DFT results

## a-In–Ga–Zn–O with cation ratio In:Ga:Zn = 3:1:1, O atom (bonded to 2 In and 1 Ga; 3.62 Å from the defect) at interstitial H (charge -1; as a hydroxyl; nearest metals Zn at 2.3 Å, Zn at 2.4 Å, Ga at 2.5 Å, Ga at 2.6 Å and In at 2.6 Å)
LAK on r2SCAN geometries results
remark: such values missed their lab check; a learned potential made the glass; it may ionize in a larger cell; metals trap two of the electrons, and in HSE06 such forms are almost never as stable as charge +1
C_Q(¹⁷O): 3.73 MHz

## a-In–Ga–Zn–O with cation ratio In:Ga:Zn = 1:2:1, O atom (bonded to 2 Ga and 1 Zn; 2.87 Å from the defect) at an O vacancy (charge 0; the missing O was bonded to 1 In and 2 Ga; nearest metals Ga at 1.4 Å, In at 1.7 Å, Ga at 2.9 Å, Zn at 3.3 Å and Ga at 3.4 Å)
HSE06 on r2SCAN geometries results
remark: such values missed their lab check; a learned potential made the glass
C_Q(¹⁷O): 4.21 MHz

## a-InGaZnO4 (cooling rate 3 K/ps), O atom (bonded to 3 In at 2.09 to 2.12 Å), sample 5, generated by quenching, no defect introduced
r2SCAN meta-GGA results
remark: such values missed their lab check; a learned potential made the glass
C_Q(¹⁷O): 4.52 MHz
asymmetry ηQ of the quadrupole coupling tensor: 0.61

## a-In–Ga–Zn–O with cation ratio In:Ga:Zn = 3:2:1, O atom (bonded to 2 In, 1 Ga and 1 Zn; 2.84 Å from the defect) at an O vacancy (charge +2; the missing O was bonded to 2 In and 1 Zn; nearest metals In at 2.3 Å, In at 2.6 Å, Zn at 2.8 Å, Ga at 2.9 Å and Ga at 3.4 Å)
LAK on r2SCAN geometries results
remark: such values missed their lab check; a learned potential made the glass
C_Q(¹⁷O): -2.31 MHz

## a-In–Ga–Zn–O with cation ratio In:Ga:Zn = 5:1:6, O atom (bonded to 1 In and 3 Zn; 3.57 Å from the defect) at an O vacancy (charge 0; the missing O was bonded to 2 In and 2 Zn; nearest metals In at 1.4 Å, Zn at 2.2 Å, Zn at 2.6 Å, Zn at 2.6 Å and In at 2.7 Å)
LAK on r2SCAN geometries results
remark: such values missed their lab check; a learned potential made the glass
C_Q(¹⁷O): -2.34 MHz

## a-In–Ga–Zn–O with cation ratio In:Ga:Zn = 5:1:3, O atom (bonded to 2 In and 2 Zn; to 3 In and 2 Zn without the defect; 2.62 Å from the defect) at an O vacancy holding two H (charge +2; as one H on metal and a hydroxyl; the missing O was bonded to 3 In and 1 Zn; nearest metals In at 2.0 Å, In at 2.5 Å, In at 2.6 Å, Zn at 2.6 Å and In at 3.6 Å)
r2SCAN meta-GGA results
remark: such values missed their lab check; a learned potential made the glass
C_Q(¹⁷O): -2.08 MHz
asymmetry ηQ of the quadrupole coupling tensor: 0.51

## a-In–Ga–Zn–O with cation ratio In:Ga:Zn = 4:2:3, O atom (bonded to 2 In and 1 Zn; to 3 In and 1 Zn without the defect; 1.71 Å from the defect) at interstitial H (charge +1; as a hydroxyl; nearest metals Zn at 2.3 Å, In at 2.6 Å, In at 2.6 Å, Zn at 2.6 Å and In at 3.0 Å)
HSE06 on r2SCAN geometries results
remark: such values missed their lab check; a learned potential made the glass; the structure isn't a minimum in HSE06; includes a lasting rearrangement of the glass
C_Q(¹⁷O): 3.97 MHz

## amorphous In-Zn-O with In:Zn = 5:1, O atom (bonded to 2 In and 1 Zn at 1.95 to 2.13 Å), sample 2, generated by quenching, no defect introduced
r2SCAN meta-GGA results
remark: such values missed their lab check; a learned potential made the glass
C_Q(¹⁷O): -3.68 MHz
asymmetry ηQ of the quadrupole coupling tensor: 0.83

## a-In–Ga–Zn–O with cation ratio In:Ga:Zn = 3:1:2, O atom (neighbours Ga at 1.85 Å (which has 3 O), Ga at 1.93 Å (4 O), Zn at 2.02 Å (4 O), Zn at 2.49 Å (5 O); 2.69 Å from the defect) at an O vacancy holding one H (charge +1; as H on metal; the missing O was bonded to 1 In, 1 Ga and 2 Zn; nearest metals Ga at 1.7 Å, In at 2.2 Å, Zn at 2.9 Å, Zn at 3.0 Å and Zn at 3.0 Å)
r2SCAN meta-GGA results
remark: such values missed their lab check; a learned potential made the glass; includes a lasting rearrangement of the glass
C_Q(¹⁷O): 4.45 MHz
asymmetry ηQ of the quadrupole coupling tensor: 0.23

## amorphous Ga-Zn oxide (Ga:Zn = 1:5), O atom (neighbours Ga at 1.82 Å (which has 4 O), Ga at 1.92 Å (4 O), Zn at 2.08 Å (4 O), Zn at 2.30 Å (3 O); 2.85 Å from the defect) at interstitial H (charge -1; as H on metal; nearest metals Zn at 1.6 Å, Zn at 2.7 Å, Zn at 2.8 Å, Zn at 3.0 Å and Zn at 3.2 Å)
HSE06 on r2SCAN geometries results
remark: such values missed their lab check; a learned potential made the glass; usually not the lowest form at this charge; includes a lasting rearrangement of the glass
C_Q(¹⁷O): 1.66 MHz
asymmetry ηQ of the quadrupole coupling tensor: 0.40

## amorphous In-Ga-Zn oxide (In:Ga:Zn = 10:1:1), O atom (bonded to 3 In at 2.14 to 2.20 Å), defect-free, quenched sample 1
HSE06 on r2SCAN geometries results
remark: such values missed their lab check; a learned potential made the glass; the sign means little, as η is near 1
C_Q(¹⁷O): 2.18 MHz

## a-In–Ga–Zn–O with cation ratio In:Ga:Zn = 1:1:4, O atom (bonded to 4 Zn; 3.89 Å from the defect) at interstitial H (charge -1; as H on metal; nearest metals In at 1.8 Å, Ga at 2.4 Å, Zn at 2.6 Å, Zn at 2.7 Å and Ga at 3.3 Å)
LAK on r2SCAN geometries results
remark: such values missed their lab check; a learned potential made the glass; usually not the lowest form at this charge
C_Q(¹⁷O): 2.13 MHz